DFT results

We ran r²SCAN+rVV10 on a neutral Fe vacancy in NiFeSb (space group R3m, No. 160) (cell size N_atoms = 24) and found that its calculated E_LUMO − E_HOMO is 0.000 eV.
When a (11-20)-oriented surface of InAl2P2As (space group P3m1, No. 156) (thickness t = 8.0 Å) is calculated with HSEsol, the CBM depth below vacuum is 4.04 eV.